First-principles data

| Formula | Functional | Remark | Result |
|---|---|---|---|
| the gas-phase protolysis RuCl2(CO)3 + HCOOH → Ru(HCOO)Cl(CO)3 + HCl | ωB97X-D3(BJ) | - | length of the reacting Ru–Cl bond in the first reactant 2.31 Å; Mayer bond order of the reacting Ru-Cl bond in the first reactant 0.95; first reactant's Hirshfeld charge on ruthenium 0.39 e; length of the reacting H–O bond in the second reactant 0.97 Å; H–O Mayer bond order in the second reactant (reacting bond) 0.95 |
| reaction of RuCl3F with HF to form RuCl2F2 and HCl in the gas phase | ωB97X-D3(BJ) | a ground state's spin is unsure | length of the reacting Ru–Cl bond in the first reactant 2.17 Å; Mayer bond order of the reacting Ru-Cl bond in the first reactant 1.12; first reactant's Hirshfeld charge on ruthenium 0.61 e |